Simulation summary

Task: estimate the r2SCAN+rVV10 result for the reaction Si-O + HF → Si-F + H-O of one molecule with one Si-O bond in Al2SiO5 with an amorphous structure (single typical site, bond length 1.63 Å, target Si coordination: 4 O, leaving O coordination: 2 Si, bond angle at O: 170°, evaluated for the reaction product) (remark: a learned potential made the glass; other bonds change too).
Answer: distance from the attacked Si to the leaving O 3.57 Å, distance from the attacked Si to the molecule's F 1.66 Å, distance from the molecule's F to the transferred H 1.49 Å and distance from the leaving O to the transferred H 0.99 Å

Q: What does r2SCAN+rVV10 give for the reaction Si-O + HF → Si-F + H-O of one molecule with one Si-O bond in MgSiO3 with an amorphous structure (at one 1.7 Å bond picked as typical, with the attacked Si bonded to 4 O, and the leaving O to 2 Si and 1 Mg at angles of 110° and 111° to the bond, with the molecule beside it, before it reacts) (remark: a learned potential made the glass)?
A: The distance from the attacked Si to the leaving O is 1.78 Å, the distance from the attacked Si to the molecule's F is 2.48 Å, the distance from the molecule's F to the transferred H is 0.99 Å and the distance from the leaving O to the transferred H is 1.47 Å.

Q: What does r2SCAN+rVV10 give for the reaction Si-O + HCl → Si-Cl + H-O of one molecule with one Si-O bond in Si30C10O55H30 supercell representing OSG (SiCOH) with 1 terminal methyl per 3 Si (precursor complex at one typical site, r(Si–O) = 1.63 Å, first shell of attacked Si: 3 O + 1 C, of leaving O: 2 Si, θ(Si–O–Si) = 144°) (remark: the glass is a bond-switching model)?
A: The distance from the attacked Si to the leaving O is 1.61 Å, the distance from the attacked Si to the molecule's Cl is 3.78 Å, the distance from the molecule's Cl to the transferred H is 1.31 Å and the distance from the leaving O to the transferred H is 3.37 Å.

Q: What does r2SCAN+rVV10 give for the reaction Si-O + HCl → Si-Cl + H-O of one molecule with one Si-O bond in Si42C10O64 model of amorphous silicon oxycarbide containing 9 at.% carbon and no hydrogen (at one 1.68 Å bond picked for a low product, with the attacked Si bonded to 3 O and 1 C, and the leaving O to 2 Si at an angle of 125° to the bond, in the product) (remark: the glass is a bond-switching model)?
A: The distance from the attacked Si to the leaving O is 3.62 Å, the distance from the attacked Si to the molecule's Cl is 2.06 Å, the distance from the molecule's Cl to the transferred H is 2.12 Å and the distance from the leaving O to the transferred H is 0.97 Å.

Q: What does r2SCAN+rVV10 give for the reaction Si-O + H2O → Si-OH + H-O of one molecule with one Si-O bond in organosilicate glass (SiCOH) with 25% of the bridging O atoms replaced by CH2 (Si32C16O48H32 supercell) (at one 1.62 Å bond picked for a low product, with the attacked Si bonded to 4 O, and the leaving O to 2 Si at an angle of 162° to the bond, with the molecule beside it, before it reacts) (remark: the glass is a bond-switching model)?
A: The distance from the attacked Si to the leaving O is 1.62 Å, the distance from the attacked Si to the molecule's O is 3.01 Å, the distance from the molecule's O to the transferred H is 0.97 Å and the distance from the leaving O to the transferred H is 2.95 Å.

Q: What does r2SCAN+rVV10 give for the reaction Si-O + CH3OH → Si-OCH3 + H-O of one molecule with one Si-O bond in Si27C18O45H54 supercell representing low-k OSG (SiCOH) with 2 terminal methyls per 3 Si (precursor complex at one typical site, r(Si–O) = 1.62 Å, first shell of attacked Si: 3 O + 1 C, of leaving O: 2 Si, θ(Si–O–Si) = 150°) (remark: the glass is a bond-switching model)?
A: The distance from the attacked Si to the leaving O is 1.62 Å, the distance from the attacked Si to the molecule's O is 5.77 Å, the distance from the molecule's O to the transferred H is 0.97 Å and the distance from the leaving O to the transferred H is 6.95 Å.

Task: estimate the r2SCAN+rVV10 result for the reaction Si-O + H2O → Si-OH + H-O of one molecule with one Si-O bond in normal-density amorphous SiO2 generated by bond switching (in the product structure for one 1.63 Å bond of the attacked SiO4 unit, selected for low transition-state energy, the leaving O bridging 2 Si at an angle of 130°) (remark: the glass is a bond-switching model).
Answer: distance from the attacked Si to the leaving O 2.75 Å, distance from the attacked Si to the molecule's O 1.63 Å, distance from the molecule's O to the transferred H 1.75 Å and distance from the leaving O to the transferred H 0.98 Å

Task: estimate the r2SCAN+rVV10 result for the reaction Si-OH + HCl → Si-Cl + H2O of one molecule with one Si-OH bond in amorphous SiO2 with one OH group to six Si (modelled as Si36O75H6) (at one 1.62 Å bond picked for a low product, with the attacked Si bonded to 4 O, and the leaving O to 1 H and 1 Si at an angle of 124° to the bond, with the molecule beside it, before it reacts) (remark: the glass is a bond-switching model).
Answer: distance from the attacked Si to the leaving O 1.61 Å, distance from the attacked Si to the molecule's Cl 4.19 Å, distance from the molecule's Cl to the transferred H 1.31 Å and distance from the leaving O to the transferred H 3.15 Å

Task: estimate the r2SCAN+rVV10 result for the reaction Si-O + HCl → Si-Cl + H-O of one molecule with one Si-O bond in FSG (SiOF) with 7 at.% F (modeled as Si36F8O68) (at one 1.62 Å bond picked for a low product, with the attacked Si bonded to 1 F and 3 O, and the leaving O to 2 Si at an angle of 135° to the bond, in the product) (remark: the glass is a bond-switching model).
Answer: distance from the attacked Si to the leaving O 3.45 Å, distance from the attacked Si to the molecule's Cl 2.01 Å, distance from the molecule's Cl to the transferred H 3.99 Å and distance from the leaving O to the transferred H 0.97 Å

Task: estimate the r2SCAN+rVV10 result for the reaction Si-O + NH3 → Si-NH2 + H-O of one molecule with one Si-O bond in phosphosilicate glass with one P to eight Si (modelled as Si32P4O74) (at one 1.61 Å bond picked as typical, with the attacked Si bonded to 4 O, and the leaving O to 2 Si at an angle of 156° to the bond, in the product) (remark: the glass is a bond-switching model; other bonds change too; the attacked bond doesn't fully break).
Answer: distance from the attacked Si to the leaving O 1.84 Å, distance from the attacked Si to the molecule's N 1.86 Å, distance from the molecule's N to the transferred H 3.21 Å and distance from the leaving O to the transferred H 0.99 Å

Q: What does r2SCAN+rVV10 give for the reaction Si-O + H2O → Si-OH + H-O of one molecule with one Si-O bond in B-doped silica glass with B/Si = 4/15 (simulated as Si30B8O72) (before reaction, molecule next to a 1.63 Å scissile bond chosen as representative, where the attacked silicon has 4 O ligands and the leaving oxygen binds 2 Si at 140° to the bond) (remark: the glass is a bond-switching model)?
A: The distance from the attacked Si to the leaving O is 1.63 Å, the distance from the attacked Si to the molecule's O is 5.14 Å, the distance from the molecule's O to the transferred H is 0.97 Å and the distance from the leaving O to the transferred H is 4.84 Å.

Task: estimate the r2SCAN+rVV10 result for the reaction Si-O + H2O → Si-OH + H-O of one molecule with one Si-O bond in HfSiO4 with an amorphous structure (at one 1.61 Å bond picked as typical, with the attacked Si bonded to 4 O, and the leaving O to 1 Si and 2 Hf at angles of 96° and 159° to the bond, with the molecule beside it, before it reacts) (remark: a learned potential made the glass; other bonds change too).
Answer: distance from the attacked Si to the leaving O 1.61 Å, distance from the attacked Si to the molecule's O 2.88 Å, distance from the molecule's O to the transferred H 0.98 Å and distance from the leaving O to the transferred H 3.05 Å

Q: What does r2SCAN+rVV10 give for the reaction Si-O + H2O → Si-OH + H-O of one molecule with one Si-O bond in borophosphosilicate glass with three B and two P to 14 Si (modelled as Si28B6P4O75) (at one 1.62 Å bond picked for a low transition state, with the attacked Si bonded to 4 O, and the leaving O to 2 Si at an angle of 144° to the bond, in the product) (remark: the glass is a bond-switching model)?
A: The distance from the attacked Si to the leaving O is 3.28 Å, the distance from the attacked Si to the molecule's O is 1.61 Å, the distance from the molecule's O to the transferred H is 3.47 Å and the distance from the leaving O to the transferred H is 0.98 Å.

Task: estimate the r2SCAN+rVV10 result for the reaction Si-O + NH3 → Si-NH2 + H-O of one molecule with one Si-O bond in amorphous SiOₓ with x = 1.75 (modelled as Si40O70) (at one 1.61 Å bond picked as typical, with the attacked Si bonded to 4 O, and the leaving O to 2 Si at an angle of 142° to the bond, in the product) (remark: the glass is a bond-switching model).
Answer: distance from the attacked Si to the leaving O 3.02 Å, distance from the attacked Si to the molecule's N 1.69 Å, distance from the molecule's N to the transferred H 2.78 Å and distance from the leaving O to the transferred H 0.97 Å

Q: What does r2SCAN+rVV10 give for the reaction Si-O + HCl → Si-Cl + H-O of one molecule with one Si-O bond in carbon-doped oxide (SiCOH) with one CH3 per Si (amorphous Si₂₂C₂₂O₃₃H₆₆ model) (at one 1.63 Å bond picked as typical, with the attacked Si bonded to 3 O and 1 C, and the leaving O to 2 Si at an angle of 145° to the bond, in the product) (remark: the glass is a bond-switching model)?
A: The distance from the attacked Si to the leaving O is 3.58 Å, the distance from the attacked Si to the molecule's Cl is 2.05 Å, the distance from the molecule's Cl to the transferred H is 3.06 Å and the distance from the leaving O to the transferred H is 0.97 Å.

Q: What does r2SCAN+rVV10 give for the reaction Si-O + H2O → Si-OH + H-O of one molecule with one Si-O bond in amorphous La2Si2O7 (at one 1.62 Å bond picked for a low product, with the attacked Si bonded to 4 O, and the leaving O to 1 Si and 2 La at angles of 100° and 145° to the bond, in the product) (remark: a learned potential made the glass; other bonds change too)?
A: The distance from the attacked Si to the leaving O is 3.34 Å, the distance from the attacked Si to the molecule's O is 1.66 Å, the distance from the molecule's O to the transferred H is 2.99 Å and the distance from the leaving O to the transferred H is 0.98 Å.

Task: estimate the r2SCAN+rVV10 result for the reaction Si-O + H2 → Si-H + H-O of one molecule with one Si-O bond in amorphous SiOCN with 11% H (modelled as Si40O40N18C10H14) (at one 1.63 Å bond picked as typical, with the attacked Si bonded to 3 O and 1 C, and the leaving O to 2 Si at an angle of 160° to the bond, in the product) (remark: the glass is a bond-switching model).
Answer: distance from the attacked Si to the leaving O 2.28 Å, distance from the attacked Si to the molecule's attacking H 1.47 Å, distance from the molecule's attacking H to the transferred H 3.09 Å and distance from the leaving O to the transferred H 0.97 Å

Q: What does r2SCAN+rVV10 give for the reaction Si-O + HF → Si-F + H-O of one molecule with one Si-O bond in amorphous Si4O5N2 (at one 1.64 Å bond picked for a low transition state, with the attacked Si bonded to 3 O and 1 N, and the leaving O to 2 Si at an angle of 125° to the bond, with the molecule beside it, before it reacts) (remark: a learned potential made the glass)?
A: The distance from the attacked Si to the leaving O is 1.68 Å, the distance from the attacked Si to the molecule's F is 2.10 Å, the distance from the molecule's F to the transferred H is 1.01 Å and the distance from the leaving O to the transferred H is 2.26 Å.

Task: estimate the r2SCAN+rVV10 result for the reaction Si-O + H2 → Si-H + H-O of one molecule with one Si-O bond in Si2N2O with an amorphous structure (precursor complex at one typical site, r(Si–O) = 1.64 Å, first shell of attacked Si: 1 O + 3 N, of leaving O: 2 Si, θ(Si–O–Si) = 157°) (remark: a learned potential made the glass).
Answer: distance from the attacked Si to the leaving O 1.64 Å, distance from the attacked Si to the molecule's attacking H 2.86 Å, distance from the molecule's attacking H to the transferred H 0.74 Å and distance from the leaving O to the transferred H 2.75 Å